Computed values

| Compound | Symmetry | Theory | m_e* [m_e] |
|---|---|---|---|
| Pb2MnI6 | P-31m | r²SCAN+U+rVV10 | 0.47 |
| Tl2MnBr2Cl2 | C2/m | r²SCAN+U+rVV10 | 0.60 |